1. isolated neutral S–Cu atom pair, lowest-lying state found, measured from the free-atom dissociation limit: scalar-relativistic CCSD(T) (remark: not checked against measurements; less sure, as one determinant describes the pair poorly) interaction energy at a separation of 0.3 Å 3587.8 eV
2. bare Mo(110), surface Mo atom (bonded to 10 Mo, and to C of the adsorbate; 0.1 Å above the adsorbate-free surface's top heavy atom; one of 2 alike) beside intact adsorbed 3-hexyne, coverage 0.89 per nm²: r2SCAN+rVV10 d_min(Mo–Mo) 2.71 angstrom, max. Mo-Mo bond distance 3.15 angstrom, molybdenum–carbon bond distance to the adsorbate 2.14 angstrom
3. T-phase (P42/nmc) Hf₀.₅Zr₀.₅O₂ (001) film with 6 layers of metal ions and vacuum on both sides, indexing cell 3.6 × 3.6 × 5.2 Å, alternate-plane Hf/Zr order, adsorbate per face: 2 O as peroxide per 26 Å²: HSE06 on r2SCAN+rVV10 geometries (remark: not checked against measurements; the k-mesh can miss a band edge) mean electron affinity χ of the two faces, referenced to the bulk conduction band minimum 4.30 eV
4. N on O's site in amorphous Ga-Zn oxide (Ga:Zn = 1:5), at an O site originally bonded to Ga at 1.80 Å, Ga at 1.82 Å, Zn at 1.96 Å: HSE06 (relaxed in HSE06) (remark: a learned potential made the glass; not checked against measurements, and a related check on crystals missed; the RPA puts such levels lower in energy; one site in one model; includes a lasting rearrangement of the glass) (+1/-1) thermodynamic transition level below the conduction band edge 1.18 eV